With rev-vdW-DF2 on r2SCAN+rVV10 geometries, we obtain for the reaction Al-N + HCl → Al-Cl + H-N of one molecule with one Al-N bond in glassy AlN (at one 1.85 Å bond picked for a low transition state, with the attacked Al bonded to 4 N, and the leaving N to 4 Al at angles of 88°, 92° and 113° to the bond) (remark: the same calculation in r2SCAN+rVV10 missed its lab check on reaction energies; a learned potential made the glass; other bonds change too; the search is unsure in glasses with a metal; the molecule falls apart with no barrier; the attacked bond doesn't fully break) an energy of reaction from the separated gas molecule and glass, negative when energetically favored of -0.41 eV.
With rev-vdW-DF2, we obtain for the reaction CCHCHCCHO* → CHCHCCHO* + C* on Ir(111) (remark: not checked against measurements) a ΔE of reaction with adsorbates at infinite separation of 0.13 eV.
With optB88-vdW//rev-vdW-DF2, we obtain for CH₃N* → CH₂N* + H* on the Al-terminated θ-CuAl₂(001) surface (remark: not checked against measurements) a ΔE of reaction with adsorbates at infinite separation of 0.72 eV.
With optB88-vdW//rev-vdW-DF2, we obtain for the bond scission of adsorbed COOH that gives CO₂* and H* on molybdenum (321) (remark: not checked against measurements) a ΔE of reaction with adsorbates at infinite separation of -1.24 eV.
With RPBE//r2SCAN+rVV10, we obtain for the reaction BH3(g) → BH2* + H* (dissociative adsorption) at the two atoms of one dimer (bare Ge and bare Ge) on clean Ge(001)-2x1 with its in-plane lattice constant changed by −1.5% (2.48 nm² cell) (remark: not checked against measurements; other bonds change too) an E(product) − E(separated reactants) of -0.82 eV.
With r2SCAN+rVV10//rev-vdW-DF2, we obtain for the reaction cyclo[C(CHC)CHCHCHCH]* → CHCHCHC(CH)CHC* on Rh(111) precovered with 3.0 I per nm² (1.01 nm² cell) (remark: not checked against measurements; the slab's lower magnetic state isn't used) a ΔE of reaction with adsorbates at infinite separation of 0.88 eV.
With RPBE//rev-vdW-DF2, we obtain for Al(CH₃CH(CH₂)CH₃)3I* → Al(CH₃CH(CH₂)CH₃)2I* + CH₃CH(CH₂)CH₃* on the Al-terminated Al₃Ta(110) surface (remark: this method puts whole depositions too far uphill) a ΔE of reaction with adsorbates at infinite separation of -0.25 eV.
Calculations on the reaction Zn(C2H5)(acac)* → Zn(C2H5)* + acac* on Ru(0001) (acac: acetylacetonate) with RPBE//rev-vdW-DF2 (remark: this method puts whole depositions too far uphill) yield a ΔE of reaction with adsorbates at infinite separation of -0.55 eV.
With r2SCAN+rVV10, we obtain for the etch step *Hf + *OH + HF(g) + H2O(g) → *Hf-F + H2O(g) + H2O(g) (HF turning OH into H2O, with H2O as the proton's relay) on OH-covered m-HfO₂(001) with 7.6 nm⁻² bridge-bonded OH (1.06 nm² cell) (remark: not checked against measurements; other bonds change too) a minimum ΔE_rxn over the sites sampled (separated reactants → separated products) of -0.47 eV.
With rev-vdW-DF2//r2SCAN+rVV10, we obtain for the reaction O-SiH2I* + H → O-SiHI* + H2 (hydrogen abstraction by a radical; following O-H* + SiH2I2 → O-SiH2I* + HI; the grafted Si is bonded to one O of the surface) on (101) surface of α-cristobalite SiO₂ with 4.9 Q³ silanols per nm² (1.63 nm² cell) (remark: not checked against measurements) a final-state energy with the by-product desorbed, referenced to the isolated reactants of -0.90 eV, a reaction energy from isolated reactants to adsorbed products (before desorption) of -1.00 eV and a gaseous product desorption energy of 0.09 eV.
With rev-vdW-DF2, we obtain for the reaction SiCl3F* → SiCl3* + F* on Si-terminated C54-TiSi2(111) (remark: not checked against measurements) a ΔE of reaction with adsorbates at infinite separation of -0.38 eV.
With r2SCAN+rVV10//rev-vdW-DF2, we obtain for the reaction cyclo[CH2CH2CHCHCH]* → CpH* + H* on Si-terminated tetragonal MoSi2(112) (remark: not checked against measurements; the surface itself rearranges) a ΔE of reaction with adsorbates at infinite separation of -0.27 eV.